DFT results

Ca5Ge3O11 [#2] by r2SCAN meta-GGA → modulus of elasticity in shear 32.4 GPa, Young's modulus 85.7 GPa, Poisson's coefficient ν 0.32, ρ_calc 3.80 g/cm3, bulk modulus B 76.8 GPa, universal anisotropy index (5G_V/GR + KV/KR − 6) 3.1
IrNi9Ta2 [#2] by r2SCAN meta-GGA → D(EF) with spin-orbit interaction 0.82 per eV per atom, spin-orbit-corrected cohesive energy E_coh 5.37 eV per atom
Pd4TiZr2As4 [#6] by r2SCAN meta-GGA → Fermi-level DOS projected onto Zr 4d orbitals (per eV per Zr atom) 0.22, Fermi-level DOS projected onto Ti 3d orbitals (per eV per Ti atom) 0.47, Fermi-level DOS projected onto Pd 4d orbitals (per eV per Pd atom) 0.083, Fermi-level DOS projected onto As 4s orbitals (per eV per As atom) 0.005, Fermi-level DOS projected onto As 4p orbitals (per eV per As atom) 0.077
Sn2MnRbI8 [#2] by r²SCAN+U+rVV10 → E_f -0.7 eV per atom
Ti2O(PO4)2·2H2O [#2] by r2SCAN meta-GGA → E_f -2.3 eV per atom
Au5ZrSc4 [#47] by r2SCAN meta-GGA → Fermi-level DOS projected onto Sc 3d orbitals (per eV per Sc atom) 0.68, Fermi-level DOS projected onto Zr 4d orbitals (per eV per Zr atom) 0.97, Fermi-level DOS projected onto Au 5d orbitals (per eV per Au atom) 0.088
Ni5Fe2Si [#55] by r2SCAN meta-GGA → Fermi-level DOS projected onto Fe 3d orbitals (per eV per Fe atom) 1.04, Fermi-level DOS projected onto Ni 3d orbitals (per eV per Ni atom) 0.67, Fermi-level DOS projected onto Si 3p orbitals (per eV per Si atom) 0.28
Ir3RhLa6 [#11] by r2SCAN meta-GGA → Fermi-level DOS projected onto La 5d orbitals (per eV per La atom) 0.55, Fermi-level DOS projected onto La 4f orbitals (per eV per La atom) 0.051, Fermi-level DOS projected onto Rh 4d orbitals (per eV per Rh atom) 0.18, Fermi-level DOS projected onto Ir 5d orbitals (per eV per Ir atom) 0.10
Cr5TlSe8 [#12] by r2SCAN meta-GGA → modulus of elasticity in shear 30.2 GPa, Young's modulus 76.1 GPa, Poisson's coefficient ν 0.26, ρ_calc 5.98 g/cm3, bulk modulus B 51.4 GPa, universal anisotropy index (5G_V/GR + KV/KR − 6) 0.44
MnScN2 [C2/m] by r2SCAN meta-GGA → splitting between the top valence band and the next same-spin band 1.11 eV
PdCs3Br5 [#127] by r2SCAN meta-GGA → bandgap (r2SCAN, SOC not included) 1.87 eV
GaZnAgMg2 [#11] by r2SCAN meta-GGA → dip position in the reflection spectrum 660 nm, reflectivity at the dip 71 %
BaF3 [#59] by r²SCAN with spin–orbit coupling → magnetic anisotropy constant K 0.036 MJ/m³, magnetocrystalline anisotropy (MCA) 0.0074 meV per magnetic atom
Ti6CoSe2 [P-62m] by r2SCAN meta-GGA (remark: metallic, and in good metals electrons carry most of the heat) → Wiedemann–Franz estimate of κe at T = 300 K 14 W/m·K, B/G 1.76, P-wave velocity VP 6.53 km s⁻¹, shear wave velocity 3.71 km s⁻¹, Debye velocity 4.13 km s⁻¹, Debye temperature (ΘD) 494 K, minimum lattice thermal conductivity 1.3 W/m·K
ErBa2Cl7 [#14] by r²SCAN+rVV10 → E(VB) − E(VB−1) 0.00 eV
Ni4Al3Si [P4/mmm] by r2SCAN meta-GGA → average Bader charge of Ni -1.50 e, average Bader charge of Al 1.88 e, average Bader charge of Si 0.35 e
Zn8Hf3Sc [#156] by r2SCAN meta-GGA → elastic constant C11 206 GPa, elastic constant C12 69.0 GPa, elastic constant C13 65.0 GPa, elastic constant C33 206 GPa, elastic constant C44 69.5 GPa, elastic constant C14 2.2 GPa
RuHgRbBr6 [#149] by r²SCAN+rVV10 → magnetic moment 0.0 μB per atom
RhIrB2O6 [#148] by r2SCAN meta-GGA → electric field gradient Vzz at O -12.1 ×10²¹ V/m², asymmetry parameter of the electric field gradient at O 0.15, O quadrupolar coupling constant CQ (absolute value) 7.47 MHz, highest-frequency O NQR line 2.23 MHz
HgK2S2 [#57] by HSE06 hybrid DFT → calculated minimum vertical gap between the valence and conduction bands 3.20 eV, calculated band gap with SOC 3.21 eV, calculated minimum vertical band gap in the presence of SOC 3.21 eV
LaAuPb [P63/mmc] by r2SCAN meta-GGA → hyperbolic spectral bandwidth Δ(ħω) 0.00 eV, mean ε2 over 800–2500 nm (interband only, no Drude term) 37
Al3Pt4MnY2 [#115] by r2SCAN meta-GGA → Pt–Al nearest-neighbor distance 2.45 Å, Mn–Pt nearest-neighbor distance 2.57 Å, Y–Pt nearest-neighbor distance 3.13 Å
Sc6PdTe2 [P-62m] by r2SCAN meta-GGA → μ_0M_s 0.023 T, electron spin polarisation at εF -14 %
Yb2Cs2SbP [#99] by r²SCAN+rVV10 → cell volume per atom 37 A^3/atom
Tl3CeSb2Te6 [C2/m], 121Sb Mössbauer spectrum by r²SCAN+rVV10 → δ(Sb) relative to InSb -6.77 mm/s, antimony nuclear quadrupole coupling e²Qq 1.28 mm/s, electric field gradient Vzz at Sb -2.93 ×10²¹ V/m², asymmetry parameter of the electric field gradient at Sb 0.23
Cs2Na3TlO4 [P21/c] by r2SCAN meta-GGA → bandgap pressure coefficient αP 67.7 meV/GPa, calculated change in band gap per unit volumetric strain -2.69 eV, calculated derivative of the smallest direct gap with respect to ln V -2.70 eV, bulk modulus B 39.7 GPa
AgHg2GaSe4 [I-42m] by r²SCAN+rVV10 → ρ_calc 6.96 g/cm3
In3Au2Ca2 [#12] by r2SCAN meta-GGA → Au–In nearest-neighbor distance 2.79 Å, Ca–Au nearest-neighbor distance 3.16 Å
Cu2Rb3Cl7 [#68] by r²SCAN with spin–orbit coupling → μ_orb of Cu (spins ∥ b) 0.028 μ_B, μ_orb of Cu (spins ∥ c) 0.041 μ_B
Re2O4Cl5 [P-1] by r²SCAN+rVV10 shifted to the HSE06 gap → calculated absorption onset relative to the band gap 0.01 eV, direct-transition absorption onset at α = 10 × 10⁴ cm⁻¹ 3.56 eV, absorption coefficient at 589 nm from direct transitions 0.00 per μm, photovoltaic efficiency limit of a 0.5 μm film from direct optical transitions 7.7 %
ZnPt2CaSi [#129] by r2SCAN meta-GGA → Pt–Si nearest-neighbor distance 2.34 Å, Pt–Zn nearest-neighbor distance 2.60 Å, Ca–Pt nearest-neighbor distance 3.09 Å
In3CuY8 [#186] by r2SCAN meta-GGA → ⟨V_Bader⟩(Y) 20.4 Å^3, ⟨V_Bader⟩(Cu) 36.2 Å^3, ⟨V_Bader⟩(In) 44.4 Å^3